Formula & Space group & Case & Theory & net magnetization [Bohr magnetons per atom] \\
\hline
Sr$_{2}$Cr$_{3}$As$_{2}$O$_{2}$ & I$\bar{4}$m2, tetragonal & -3% biaxial strain in the (001) plane & PBEsol+SOC & 0.39 \\